* Cs3CuS2 (R-3c): derived from HSE06, and from the study of doping limits (r2SCAN, against HSE06's band edges) width of the Fermi-level window between the doping limits 2.42 eV
* Al2Te4O11 (P21/c): DFT-HSE06 calculated band gap 4.0 eV
* Mg2Sn2Sb3P (C2): a fit to the RPA's screening (on r2SCAN's bands) inverse screening radius 1.10 Å⁻¹
* AgTaO3 (R-3c): DFT-r2SCAN magnetic moment 0.0 Bohr magnetons per atom
* ScTaN2(10-10) (P63/mmc): the study of adsorption in BEEF-vdW (on RPBE's structures) Bayesian error estimate σ for the adsorption energy of oxygen (BEEF-vdW) 0.20 eV
* Yb3Ge5 (P-62m): DFT-r2SCAN E_form -0.7 eV per atom
* La3SnO6 (R3): DFT-r2SCAN crystal density 6.00 g cm⁻³, E_coh 6.34 eV per atom
* Sr4CaO5 (R-3m): DFT-r2SCAN calculated band gap 3.8 eV
* platinum monoboride (R-3m), isolated Cu solute atom: DFT-r2SCAN solution energy of Cu on the Pt site 0.57 eV, Pt-site substitutional solution enthalpy of Cu at solute saturation 0.73 eV, volume change per Cu atom substituting for Pt -3.6 Å^3, binding energy E_bind of the Cu–vacancy pair (Cu on the Pt sublattice) 0.32 eV
* Li2C2N8·2H2O (P-1): r2SCAN+D4 magnetic moment 0.0 Bohr magnetons per atom
* CaLaGe (P63/mmc): r2SCAN+rVV10 crystal density 5.12 g cm⁻³, E_coh 4.14 eV per atom, N(E_F) 0.682 per eV per atom
* Mg7GaV8O16 (P-1): DFT-HSE06 crystal density 4.81 g cm⁻³, E_compound − E_competing phases 116 meV per atom
* Sb4Te3Se3 (Cm): DFT-HSE06 calculated band gap 0.3 eV; vs experiment: Sb2Se1.5Te1.5 (alloy): optical gap 0.09 eV (optical properties)
* CdAlAsSe (R3m): DFT-HSE06 hole Fermi surface complexity factor (HSE06) 1.0, HSE06 hole effective mass along the lightest direction 0.35 mₑ, HSE06-calculated hole mass m_h along the highest-mass direction 1.44 mₑ, minimum same-k energy spacing between the topmost valence band and the next near the valence band maximum in HSE06 0.13 eV, assured hole complexity factor calculated with the HSE06 hybrid functional 1.0, assured valence-band density of states effective mass at the HSE06 level 0.46 mₑ
* wurtsalt ZnZrN2 (P3m1): DD-r2SCANH with spin-orbit coupling calculated band gap 3.4 eV
* CaLa3O4Se3(101) (Amm2): DFT-r2SCAN surface energy γ 0.6 J/m^2
* Lu6WBi2 (P-62m): DFT-r2SCAN bulk modulus K 64 GPa
* Cu3GeTe4 (I-42m): r2SCAN+rVV10 bulk modulus K 61 GPa
* La4Bi2O9 (P1): DFT-r2SCAN magnetic moment 0.0 Bohr magnetons per atom
* HoTiO3Cl (C2/m): DFT-r2SCAN (remark: 4f levels left out) calculated band gap 3.7 eV
* LiMg6CrO8 (Fm-3m): DFT-HSE06 largest atomic magnetic moment 2.46 μB, volume magnetization μ_0M 0.00 T, ferromagnetic stabilization energy relative to the lowest competing magnetic order -2 meV per magnetic atom
* PdIn16Ge16Te47 (Cm): DFT-HSE06 calculated band gap 1.1 eV
* MnSn(PO4)2 (P21/m): HSE06 (on a learned potential's structures, which DFT didn't relax again where its forces were small, with any size correction from that potential's own relaxations, and in HSE06's lattice) HSE06 migration barrier of interstitial Cu along the lowest-energy path 0.145 eV
* LiZn2GaSe4 (I-42m): r2SCAN+rVV10 equilibrium crystal shape (ECS) elongation 1.01, flatness of the Wulff polyhedron 1, area fraction of the dominant facet family in the Wulff shape 56 %, area-weighted mean surface energy from the Wulff construction 0.58 J/m^2, E_f of a 5 nm nanoparticle -0.826 eV per atom, Wadell sphericity of the Wulff polyhedron 0.92